Calculated properties

BaNaBN2 [P4/nmm, tetragonal] / HSE06 / calculated smallest direct gap 2.91 eV
TiZrN2 [R-3m, rhombohedral] / r2SCAN / ρ 6.43 g/cm3 / energy relative to the most stable decomposition products 52 meV/atom / cohesive energy (E_coh) 6.88 eV per atom / density of states at the Fermi energy 0.39 per eV per atom
Cu2Sr [P6/mmm, hexagonal] / r2SCAN / ΔH_f 0.0 eV per atom
SrHg2 [P6/mmm] / r2SCAN / magnetic moment 0.0 μB per atom